Computed values

formula	system	method	remark	result
the gas-phase reaction Ga(acnac) → Ga + acnac	acnac: 4-methylamino-3-penten-2-onato	ωB97M-V//PBE0-D3(BJ)	not checked against measurements	bond dissociation enthalpy, ΔH_298 393.6 kJ mol⁻¹; Gibbs free energy of reaction at 298 K and 1 bar 349 kJ mol⁻¹; Gibbs free energy of reaction at 500 K and 1 bar 320 kJ mol⁻¹; Gibbs free energy of reaction at 700 K and 1 bar 290 kJ mol⁻¹
gas-phase reaction V(NHtBu)4 → V(NHtBu)3 + NHtBu	-	r²SCAN-D4//PBE0-D3(BJ)	not checked against measurements	bond dissociation enthalpy, ΔH_298 310.2 kJ mol⁻¹
gas-phase reaction TaFCl4 → TaFCl3 + Cl	-	PBE0-D3(BJ)	-	bond dissociation enthalpy, ΔH_298 370.9 kJ mol⁻¹; entropy of reaction at 298 K and 1 bar 154 J/(mol K)
gas-phase reaction PtBr4 → PtBr3 + Br	-	PBE0-D3(BJ)	not checked against measurements; the functionals disagree widely; a ground state's spin is unsure	bond dissociation enthalpy, ΔH_298 160.4 kJ mol⁻¹; entropy of reaction at 298 K and 1 bar 143 J/(mol K)
gas-phase reaction BMe2(NEtMe) → BMe2 + NEtMe	-	ωB97M(2)//PBE0-D3(BJ)	not checked against measurements	bond dissociation enthalpy, ΔH_298 522.0 kJ mol⁻¹
gas-phase reaction Ge(NHtBu)4 → Ge(NHtBu)3 + NHtBu	-	ωB97M-V//PBE0-D3(BJ)	not checked against measurements	bond dissociation enthalpy, ΔH_298 321.0 kJ mol⁻¹; Gibbs free energy of reaction at 298 K and 1 bar 259 kJ mol⁻¹; Gibbs free energy of reaction at 500 K and 1 bar 215 kJ mol⁻¹; Gibbs free energy of reaction at 700 K and 1 bar 171 kJ mol⁻¹
gas-phase reaction ReCp(vtms)(CO)2 → ReCp(CO)2 + SiMe3(vinyl)	vtms: vinyltrimethylsilane	ωB97M(2)//PBE0-D3(BJ)	not checked against measurements	bond dissociation enthalpy, ΔH_298 239.4 kJ mol⁻¹
gas-phase reaction AlMe2(NCO) → AlMe2 + NCO	-	PBE0-D3(BJ)	not checked against measurements	bond dissociation enthalpy, ΔH_298 515.3 kJ mol⁻¹; entropy of reaction at 298 K and 1 bar 157 J/(mol K)